Calculated properties

wurtzite AlN (P63mc), Mn on Al's site, charge -1, 5 unpaired electrons by HSE06 (partly with r2SCAN force constants) + T-matrix (remark: not checked against measurements; the defect's scattering is probably a little low; a charged defect's resonance can depend on the cell's size; leaves out scattering by the defect's spin or reorientation) → lowest resonance frequency of phonon scattering from scattering phase shifts, sharp and broad resonances alike 5.2 THz
amorphous indium gallium zinc oxide with an atomic ratio of In:Ga:Zn = 1:2:1, Ga atom (bonded to 4 O at 1.84 to 1.87 Å) (the higher in coupling of 2 such), defect-free, melt-quenched sample 7 by r2SCAN with semicore states (remark: such values missed their lab check; a learned potential made the glass) → NQCC C_Q for Ga-71 12.2 MHz
hexagonal MoP (P-6m2, #187), Ag solute, Δμ_i ≤ 0 and vacancy E_f ≥ 0 as the only bounds on the rich limits, no limits from other compounds by RPBE on r2SCAN geometries (remark: not checked against measurements) → equilibrium interstitial diffusion activation energy Q in the Mo-rich limit, measured from its lowest-energy site 5.47 eV, equilibrium interstitial diffusion activation energy Q in the P-rich limit, measured from its lowest-energy site 6.14 eV
interstitially incorporated O2 molecule in amorphous indium-zinc oxide (In:Zn molar ratio of 1:1), at a site beside a void where it rests at charge 0 as a triplet O2 molecule, with O–In at 2.58 Å and O–Zn at 2.19 Å by HSE06 (relaxed in HSE06) (remark: a learned potential made the glass; not checked against measurements, and a related check on crystals missed; one site in one model; includes a lasting rearrangement of the glass) → (−/2−) charge transition level below the CBM 0.05 eV
fluorinated m-HfO2(-111), F areal density 18.3 × 10¹⁴ cm⁻², reaction Hf(OCH3)2* + F* + Si(CH3)3(OCH3)(g) → Hf(OCH3)3* + SiF(CH3)3(g) at a top Hf atom (originally bonded to 6 F; already out on the surface, 6.3 Å from its lattice site), 1.31 nm² cell of a rebuilt version of the surface by RPBE//r2SCAN+rVV10 (remark: not checked against measurements; includes a rearrangement of the surface; the surface has many rebuilt forms, and lower ones may exist; the surface is metastable, as it has a lower form) → energy change on ligand uptake -0.18 eV
cubic Mo (Im-3m, #229), freestanding (110) thin film (t = 2.9 nm), 13-atomic-layer slab, ordered F adsorption on the top side at 7.1 × 10¹⁴ atoms/cm², conduction along [1-1-1] at 300 K, site-projected within atomic spheres by r²SCAN → ballistic conductance projected onto the F adsorbate, normalized to the total 0.4 %, relative contribution of atomic layer 1 from the top to the ballistic conductance 9.0 %, relative contribution of atomic layer 2 from the top to the ballistic conductance 6.1 %, relative contribution of atomic layer 3 from the top to the ballistic conductance 6.7 %, relative contribution of atomic layer 4 from the top to the ballistic conductance 6.9 %, relative contribution of atomic layer 5 from the top to the ballistic conductance 7.3 %
zinc-blende InP (F-43m), K on In's site, charge -2, K relaxed off the site by PBEsol (partly with r2SCAN force constants) + T-matrix (remark: not checked against measurements; the defect's scattering is probably a little low; a charged defect's resonance can depend on the cell's size) → lowest resonance frequency of phonon scattering from scattering phase shifts, sharp and broad resonances alike 1.3 THz
rutile SnO2, Mg-for-Sn substitution (Mg_Sn), net magnetization 2 μB (q = 0), 1 μB (q = -1) by r²SCAN (remark: the spin is unsure; depends on the cell's size) → total mass-weighted distortion ΔQ (0/-1) 0.72 amu^½ Å, largest atomic displacement between the 0 and -1 charge states 0.02 angstrom
Be/Si co-doped rocksalt AlN with 16.7% Be and 16.7% Si on the cation sites, stress-free, Al32Be8Si8N48 SQS supercell, one configuration by r²SCAN (remark: not checked against measurements) → cell length a 3.983 angstrom
polar orthorhombic (Pca21) ZrO2, +2% biaxially strained (011) film, homogeneous polarization reversal, O ions traversing the metal planes, Pbcm path by r2SCAN+rVV10 (remark: not checked against measurements) → activation barrier for ferroelectric switching 131.6 meV per formula unit, spontaneous polarisation along c, taken as half the switched charge 70.0 μC/cm², spontaneous polarisation normal to the film surface, P_s,⊥ 48.4 μC/cm²
Pca2₁ Hf0.75Zr0.25O2 with 6.25% Ca on cation sites, compensated by vacancies on 3.12% of O sites, stress-free, one Hf23Zr7Ca2O62 SQS, homogeneous ferroelectric reversal along the tetragonal-mediated path by HSE06 on r2SCAN+rVV10 geometries (remark: the tetragonal structure is distorted) → theoretical energy gap (at the transition state) 5.4 eV
SiH3 on the N(CH3)2-modified NbSi2(10-12) slab (silicon termination, initial N(CH3)2 surface density 3.9 per nm²), A = 1.53 nm² by rev-vdW-DF2 → nearest-neighbor distance from adsorbate Si to surface Si 2.34 angstrom, nearest-neighbour Si_ads–Nb_surf distance 2.78 angstrom, nearest-neighbour H_ads–Nb_surf distance 1.97 angstrom, max. Si-H bond length (adsorbate) 1.58 angstrom
clean platinum (111) surface, ordered monolayer of the thiol C10H5F17S (R-SH → RS* + ½ H2, R = 1H,1H,2H,2H-perfluorodecyl), 3 × 10¹⁴ molecules/cm², 1 per cell by r2SCAN+rVV10 on rev-vdW-DF2 geometries (remark: this kind of calculation missed its lab check; such changes were mostly too negative) → ΔΦ -0.28 eV
Co(acac)2 adsorbed on Al/Co-terminated CoAl(110) precovered with 4.4 C2H5 per nm², 1.6 nm² cell, acac: acetylacetonate by optB88-vdW//rev-vdW-DF2 (remark: the same calculation in rev-vdW-DF2 missed its lab check on clean surfaces; the program warned about an electronic state; it binds differently on the clean surface) → E_ads − E_ads(clean surface), positive if weaker 1.81 eV
a-Al2O3/a-In3GaZn2O8 stack, Ga atom (bonded to 4 O at 1.91 to 2.08 Å and 1 N at 2.04 Å; bonded to the added N; 1.0 Å into the amorphous In3GaZn2O8 from the interface) at an O vacancy with added N (charge +1; 0.1 Å into the amorphous In3GaZn2O8 from the interface) in a stack by HSE06 ΔSCF (remark: atoms' shifts narrowly missed their lab check; one small model of the interface) → Ga 2p chemical shift from the average binding energy in the bulk-like region of the amorphous In3GaZn2O8 in the absence of the defect 0.58 eV
ordinary Si-Si bond in the interfacial region of SiO2 on relaxed Si0.25Ge0.75(001), 0.7 Å into the Si0.25Ge0.75 from interface 2, total charge 0, reaction: Si-Si + H2O → Si-OH + H-Si by HSE06 (remark: one path at one site in one model; the bonds that change differ from those named; not checked against measurements) → reverse reaction barrier 1.54 eV
zincblende GaAs, Te-for-As substitution (Te_As), lowest-energy configuration for each charge state by HSE06 → hydrostatic strain-induced shift in formation energy for charge state q = +1 at ΔV/V = -1.5%, with E_F at the valence band maximum 93 meV, hydrostatic strain-induced shift in formation energy for charge state q = +1 at ΔV/V = +1.5%, with E_F at the valence band maximum -90 meV, formation energy at -2% (001) biaxial strain relative to the unstrained crystal, charge state +1, Fermi level at the valence band maximum 223 meV, formation energy at +2% (001) biaxial strain relative to the unstrained crystal, charge state +1, Fermi level at the valence band maximum -1 meV, ΔE_f (q = +1, E_F = E_VBM) at -1% strain under uniaxial stress along [110] 94 meV, ΔE_f (q = +1, E_F = E_VBM) at +1% strain under uniaxial stress along [110] 0 meV
single Si atom adsorbed on Zr(0001) by PBEsol (remark: the same calculation in r2SCAN+rVV10 missed its lab check on barriers) → hopping diffusion barrier E_hop along the lowest-barrier direction 0.185 eV
gaseous InMe(CF3), name: methyl(trifluoromethyl)indium by binary-encounter-Bethe (BEB) theory on G0W0 levels//ωB97X-D3(BJ) (remark: not checked against measurements) → total electron-impact ionization cross section Q_ion(50 eV) 11.0 Å², total electron-impact ionization cross section Q_ion(70 eV) 12.3 Å², total electron-impact ionization cross section Q_ion(100 eV) 12.6 Å², total electron-impact ionization cross section Q_ion(200 eV) 11.0 Å², total electron-impact ionization cross section Q_ion(500 eV) 7.04 Å², total electron-impact ionization cross section Q_ion(1000 eV) 4.44 Å²
Si2N2O, struck N lattice atom, sinoite, lattice axes ordered c < b < a, site with 3 bonds to Si, 200-atom cell, 0 K, primary knock-on directed roughly 3° off [010], 26° from the nearest bond direction, line passing 0.6 Å from the N atom 2.8 Å ahead by r2SCAN molecular dynamics (remark: this method missed its lab check in oxides; from the kinematics of one head-on collision with a free atom) → threshold H ion energy for any lasting displacement damage 104 eV, threshold He ion energy for any lasting displacement damage 37.6 eV, threshold B ion energy for any lasting displacement damage 26.4 eV, threshold F ion energy for any lasting displacement damage 26.6 eV, threshold Ar ion energy for any lasting displacement damage 33.8 eV, threshold As ion energy for any lasting displacement damage 49.0 eV
amorphous In-Ga oxide (In:Ga = 1:1), Ga atom (bonded to 6 O; to 4 O without the defect; 3.82 Å from the defect) at an O vacancy (charge 0; the missing O was bonded to 1 In and 2 Ga; nearest metals In at 1.3 Å, Ga at 1.6 Å, In at 3.5 Å, Ga at 3.5 Å and Ga at 3.5 Å) by LAK on r2SCAN geometries (remark: such values missed their lab check; a learned potential made the glass; includes a lasting rearrangement of the glass) → NQCC C_Q for Ga-71 8.9 MHz
a-InGaZnO4 with OH coverage of 6.9 nm⁻², C atom (in C8H19N2Ta; bonded to N and 3 C) of the adsorbed product of the step O-H* + O-Ta(NtBu)(NEt2)2* → (O)2Ta(NtBu)(NEt2)* + HNEt2 (earlier: Ta(NtBu)(NEt2)3 binds at O-H and loses NEt2 as HNEt2), θ = 0.86 nm⁻² by r2SCAN ΔSCF on r2SCAN+rVV10 geometries (remark: not checked against measurements; one small patch, and a learned potential made the glass; the surface is metastable, as it has a lower form; the product may have lower forms) → core-level C 1s binding-energy shift (relative to C bonded to N and 3 C in gaseous Ta(NtBu)(NEt2)3) -0.77 eV, initial-state part of the C 1s shift (relative to C bonded to N and 3 C in gaseous Ta(NtBu)(NEt2)3) -0.08 eV, final-state (screening) part of the C 1s shift (relative to C bonded to N and 3 C in gaseous Ta(NtBu)(NEt2)3) -0.69 eV
reaction Ti(N(CH3)2)2Cl2* → Ti(CH3NCH2)(N(CH3)2)Cl2* + H* on Al-terminated γ-TiAl(110) precovered with 3.7 CH3CH(CH2)CH3 per nm², A = 1.37 nm² by harmonic transition-state theory on rev-vdW-DF2 (remark: this method missed its lab check on clean surfaces' barriers; the barrier may be too high, as the path starts above the reactants' lowest state; the surface itself rearranges; the layer rearranges into a higher form than its reference, and a lower one may exist; may include a further rebuilding of the surface; may be too fast, as any rise to the separated fragments isn't counted) → decadic logarithm of the reactive sticking coefficient at 300 °C in the absence of blocking by the layer -18.2
oxygen interstitial near the heterointerface of an amorphous HfO2 film on amorphous InGaZn4O7, 1.6 Å into amorphous HfO2 from interface 2, bonded to 1 O at charge +2 and to 1 Hf + 1 In + 2 Zn at charge -2 by r²SCAN (remark: one site in one model; a metastable level in HSE06; the glass itself may hold the carrier; its depth differs with its charge; the same calculation in HSE06 missed its lab check) → (+1/0) charge transition level above the VBM of amorphous InGaZn4O7 1.02 eV